{"formula": "Cu₈In₆O₁₆RhSn", "sg": "R3̄m", "case": "double counting: following, bands: pbesol, kelvin: 600", "xc": "PBEsol+DMFT at 600 K", "magnetic ions' share of the states at the poorer edge of the gap by DMFT, taken as 0 if there is no gap or a wide band sets it [%]": 0.00}
{"formula": "Ti4V4N7", "sg": "I4/mmm", "case": "double counting: following, bands: pbesol, kelvin: 600", "xc": "PBEsol+DMFT at 600 K", "magnetic ions' share of the states at the poorer edge of the gap by DMFT, taken as 0 if there is no gap or a wide band sets it [%]": 0.00}